orthorhombic LuBiO3 (#62) / DFT (r2SCAN) / calculated minimum direct band gap with spin-orbit coupling: 2.88 eV
orthorhombic Pb3TiO6 (#36) / r²SCAN+rVV10 / calculated minimum direct band gap with spin-orbit coupling: 1.48 eV
GeSb4S7 (P-3m1) / r²SCAN+rVV10 / calculated minimum direct band gap with spin-orbit coupling: 0.49 eV
monoclinic SnTaF7 (#11) / DFT (r2SCAN) / calculated minimum direct band gap with spin-orbit coupling: 4.57 eV
BiBO3 (P21/c) / DFT (r2SCAN) / calculated minimum direct band gap with spin-orbit coupling: 3.31 eV
tetragonal ThAl4C4 (#87) / DFT (r2SCAN) / calculated minimum direct band gap with spin-orbit coupling: 0.57 eV
triclinic BaSbF7 (#2) / DFT (r2SCAN) / calculated minimum direct band gap with spin-orbit coupling: 4.34 eV
CaPt(BO3)2 (R-3) / DFT (r2SCAN) / calculated minimum direct band gap with spin-orbit coupling: 2.87 eV